Relaxed structures from a DFT study of these cases:
- solid Al(C5Me5)2H; molecular crystal
- gaseous Al(C5Me5)2H

They can include metastable forms, forms that only their symmetry keeps from distorting, and reference structures, such as a clean host or a free molecule. Many lattices were held, and may come from another functional.

The crystal (AlC20H31), relaxed in rev-vdW-DF2 with the lattice free:
{"group": "Pbca", "cell": {"a": 12.63, "b": 14.9, "c": 19.353}, "sites": [["Al", "8c", 0.1827, 0.665, 0.116], ["C", "8c", 0.0084, 0.6805, 0.6463], ["C", "8c", 0.0119, 0.5203, 0.8156], ["C", "8c", 0.0167, 0.1463, 0.3498], ["C", "8c", 0.0224, 0.5754, 0.1917], ["C", "8c", 0.0421, 0.7257, 0.165], ["C", "8c", 0.0625, 0.0619, 0.0812], ["C", "8c", 0.0834, 0.2413, 0.1637], ["C", "8c", 0.0965, 0.1358, 0.4065], ["C", "8c", 0.1077, 0.608, 0.2318], ["C", "8c", 0.122, 0.7016, 0.2167], ["C", "8c", 0.1347, 0.1373, 0.0612], ["C", "8c", 0.1507, 0.2152, 0.103], ["C", "8c", 0.1533, 0.7474, 0.4583], ["C", "8c", 0.1771, 0.5544, 0.2792], ["C", "8c", 0.1844, 0.7331, 0.7598], ["C", "8c", 0.2019, 0.1428, 0.0028], ["C", "8c", 0.2213, 0.0714, 0.95], ["C", "8c", 0.2281, 0.2287, 0.5683], ["C", "8c", 0.238, 0.7233, 0.0077], ["C", "8c", 0.2446, 0.1305, 0.581], ["H", "8c", 0.0052, 0.2349, 0.6459], ["H", "8c", 0.0133, 0.1738, 0.9087], ["H", "8c", 0.0162, 0.0496, 0.6351], ["H", "8c", 0.0182, 0.0627, 0.7265], ["H", "8c", 0.0206, 0.5848, 0.4153], ["H", "8c", 0.0624, 0.161, 0.8235], ["H", "8c", 0.0654, 0.0064, 0.0439], ["H", "8c", 0.0679, 0.0882, 0.4463], ["H", "8c", 0.0687, 0.1847, 0.1992], ["H", "8c", 0.0703, 0.6308, 0.6575], ["H", "8c", 0.0828, 0.0342, 0.1325], ["H", "8c", 0.0963, 0.7014, 0.483], ["H", "8c", 0.0991, 0.5264, 0.8156], ["H", "8c", 0.1077, 0.6946, 0.939], ["H", "8c", 0.1134, 0.1999, 0.4326], ["H", "8c", 0.1189, 0.2039, 0.6938], ["H", "8c", 0.1368, 0.7082, 0.8037], ["H", "8c", 0.1514, 0.5594, 0.3337], ["H", "8c", 0.1582, 0.0204, 0.95], ["H", "8c", 0.162, 0.5658, 0.0909], ["H", "8c", 0.1722, 0.1085, 0.3873], ["H", "8c", 0.1768, 0.0175, 0.7656], ["H", "8c", 0.1801, 0.6065, 0.5594], ["H", "8c", 0.1809, 0.0915, 0.5558], ["H", "8c", 0.1862, 0.7124, 0.4128], ["H", "8c", 0.203, 0.5361, 0.9597], ["H", "8c", 0.2091, 0.6736, 0.7301], ["H", "8c", 0.2256, 0.0996, 0.8973], ["H", "8c", 0.2401, 0.0776, 0.2771], ["H", "8c", 0.2426, 0.1121, 0.6361], ["H", "8c", 0.2435, 0.2359, 0.2814]]}

A free molecule (1 Al, 20 C and 31 H atoms), relaxed in rev-vdW-DF2:
52
pbc="F F F"
H -0.455 2.455 4.013
H -1.89 1.411 4.102
H -1.638 2.455 2.688
H 2.787 1.886 1.842
H 2.082 2.221 3.436
H 1.349 2.925 1.984
H -2.489 -1.105 3.708
H -2.518 -1.96 2.153
H -3.047 -0.264 2.252
H -3.029 1.317 -3.246
H -3.067 1.403 -1.475
H -3.463 -0.124 -2.303
H -1.111 3.007 -3.347
H 0.522 3.26 -2.698
H -0.878 3.2 -1.598
H 2.661 -1.687 0.491
H 3.145 -1.261 2.141
H 3.307 -0.071 0.834
H -0.907 -3.129 1.153
H 0.464 -3.263 2.274
H 0.755 -3.024 0.543
H -1.076 -2.992 -1.372
H -1.765 -2.618 -2.963
H -2.598 -2.089 -1.486
H 2.369 2.175 -1.854
H 2.704 1.127 -3.247
H 3.035 0.551 -1.602
H 2.579 -1.7 -1.709
H 1.665 -2.24 -3.128
H 1.243 -2.86 -1.524
H -0.984 1.368 0.266
C -0.363 0.709 2.746
C 0.955 0.811 2.249
C -0.901 -0.537 2.359
C -1.356 0.362 -2.283
C -0.277 1.277 -2.373
C -1.122 1.808 3.422
C 1.836 2.016 2.38
C -2.304 -0.99 2.626
C -2.799 0.753 -2.327
C -0.437 2.757 -2.511
C 2.661 -0.872 1.226
C 0.096 -2.735 1.374
C -1.605 -2.218 -1.945
C 2.326 1.134 -2.209
C 1.571 -1.959 -2.062
C 1.271 -0.384 1.535
C 0.082 -1.248 1.605
C -0.834 -0.93 -1.988
C 0.936 0.574 -2.132
C 0.608 -0.817 -1.925
Al -0.093 0.112 -0.096
